{"compound": "rhombohedral BiAlO3", "system": "(11-20) surface, film 10.7 angstroms in thickness", "method": "DFT (PBEsol)", "theoretical bandgap [eV]": 2.16}
{"compound": "HfSn4S10", "space_group": "#12", "system": "ultrathin sheet, 1 ML", "method": "r²SCAN+rVV10", "remark": "doubtful: the k-mesh, or the interpolation on it, may be too coarse", "theoretical bandgap [eV]": 1.45}
{"compound": "YAlO3", "space_group": "P3m1", "method": "PBE0@PBE", "theoretical bandgap [eV]": 5.20}
{"compound": "zinc-blende SiGe", "space_group": "F-43m", "system": "(110) surface, 7.8 Å film, hydrogen-capped", "method": "PBE0@PBE", "theoretical bandgap [eV]": 2.49, "expt.": "Si0.5Ge0.5 (alloy, amorphous): optical gap 1.45 eV (film, hydrogenated a-Si,Ge:H, about 50 at.% Ge, glow discharge, Tauc plot)"}
{"compound": "Y2C2IBr", "space_group": "#8", "system": "ultrathin sheet, 2 layers thick", "method": "DFT (LDA)", "theoretical bandgap [eV]": 0.00}
{"compound": "Y2TeO6", "space_group": "#148", "system": "(10-11) surface, film 9.8 angstroms in thickness", "method": "HSE06@PBE", "theoretical bandgap [eV]": 4.73}
{"compound": "WMo2", "space_group": "#69", "system": "(001) surface, film 13.3 angstroms in thickness", "method": "DFT (PBE)", "theoretical bandgap [eV]": 0.00}
{"compound": "ordered Hf0.5Zr0.5O2", "space_group": "#59", "method": "HSE06@PBE", "theoretical bandgap [eV]": 6.27}
{"compound": "α-Ga2O3", "space_group": "R-3c", "system": "(0001) surface, 6.8 Å film", "method": "PBE0@PBE", "theoretical bandgap [eV]": 5.28, "expt.": "bulk Ga2O3 (α, corundum, R-3c): band gap 5.1 eV"}
{"compound": "ordered Hg0.5Mg0.5S", "space_group": "#123", "system": "(110) surface, film 10.7 angstroms in thickness", "method": "DFT (PBEsol)", "theoretical bandgap [eV]": 0.00}
{"compound": "L10 FePt", "space_group": "#123", "system": "(101) surface, film 4.4 angstroms in thickness", "method": "DFT (PBE)", "theoretical bandgap [eV]": 0.00}
{"compound": "AlBN2", "space_group": "#8", "system": "(010) surface, film 6.7 angstroms in thickness", "method": "HSE06@PBE", "theoretical bandgap [eV]": 3.17}
{"compound": "α-Ta2C", "space_group": "P-3m1", "system": "(10-10) surface, 5.4 Å film", "method": "optB86b-vdW", "theoretical bandgap [eV]": 0.00, "expt.": "bulk Ta2C (P-3m1): band gap 0 eV (a metal, no gap)"}
{"compound": "TiMoSi2", "space_group": "P21/m", "method": "optB88-vdW", "theoretical bandgap [eV]": 0.00}
{"compound": "pyrite-type CdS2", "space_group": "Pa-3", "method": "PBE+rVV10L", "theoretical bandgap [eV]": 1.18}
{"compound": "Ca2Si3C", "space_group": "#155", "method": "DFT (PBEsol)", "theoretical bandgap [eV]": 0.00}